| Compound | Space group | Method | Result |
|---|---|---|---|
| tetragonal Ta-Mo-Ir compound TaMoIr$_{2}$ | P4/mmm | r2SCAN meta-GGA | C$_{11}$ 424 GPa; C$_{12}$ 281 GPa; C$_{13}$ 222 GPa; C$_{33}$ 526 GPa; C$_{44}$ 181 GPa; C$_{66}$ 230 GPa |
| Hf3CoAl3Ge2 | P-62m | r2SCAN meta-GGA | C$_{11}$ 213 GPa; C$_{12}$ 104 GPa; C$_{13}$ 88.0 GPa; C$_{33}$ 241 GPa; C$_{44}$ 108 GPa |
| tetragonal Pt-Cu-In compound PtCuIn$_{4}$ | P4/mmm | r2SCAN meta-GGA | C$_{11}$ 128 GPa; C$_{12}$ 59.1 GPa; C$_{13}$ 67.5 GPa; C$_{33}$ 132 GPa; C$_{44}$ 36.3 GPa; C$_{66}$ 33.4 GPa |
| rhombohedral FeSn$_{3}$(PO$_{4}$)$_{6}$ | R3 | r2SCAN+U | C$_{15}$ 0.0 GPa |
| monoclinic calcium aluminum oxide (CaAl$_{2}$O$_{4}$) | P2$_{1}$/m | r2SCAN meta-GGA | C$_{11}$ 435 GPa; C$_{12}$ 92.0 GPa; C$_{13}$ 42.6 GPa; C$_{22}$ 286 GPa; C$_{23}$ 110 GPa; C$_{33}$ 318 GPa |
| tetragonal Sr-In-Bi compound Sr$_{5}$In$_{2}$Bi | I4/mcm | r2SCAN meta-GGA | C$_{11}$ 47.5 GPa; C$_{12}$ 13.3 GPa; C$_{13}$ 19.9 GPa; C$_{33}$ 28.2 GPa; C$_{44}$ 19.2 GPa; C$_{66}$ 21.9 GPa |
| monoclinic Ni-Rh-Zn compound Ni$_{8}$Rh$_{2}$Zn | C2/m | r2SCAN meta-GGA | C$_{46}$ 3.0 GPa |
| TiRh2Pd | P4/mmm | r2SCAN meta-GGA | C$_{11}$ 353 GPa; C$_{12}$ 167 GPa; C$_{13}$ 182 GPa; C$_{33}$ 343 GPa; C$_{44}$ 159 GPa; C$_{66}$ 154 GPa |
| cubic hafnium zinc carbide (Hf$_{3}$Zn$_{3}$C) | Fd$\bar{3}$m | r2SCAN meta-GGA | C$_{11}$ 268 GPa; C$_{12}$ 83.1 GPa; C$_{44}$ 94.5 GPa |
| ErZn3 | Pnma | r2SCAN meta-GGA | C$_{11}$ 117 GPa; C$_{12}$ 61.7 GPa; C$_{13}$ 66.4 GPa; C$_{22}$ 156 GPa; C$_{23}$ 47.7 GPa; C$_{33}$ 142 GPa |
| orthorhombic UBC | Cmcm | r2SCAN meta-GGA | C$_{11}$ 349 GPa; C$_{12}$ 80.5 GPa; C$_{13}$ 142 GPa; C$_{22}$ 431 GPa; C$_{23}$ 61.6 GPa; C$_{33}$ 336 GPa |
| monoclinic Ca-Ir-Sn compound Ca$_{2}$Ir$_{2}$Sn | C2/c | r2SCAN meta-GGA | C$_{44}$ 33.4 GPa; C$_{55}$ 42.7 GPa; C$_{66}$ 47.5 GPa; C$_{15}$ -28.4 GPa; C$_{25}$ -3.3 GPa; C$_{35}$ -10.6 GPa |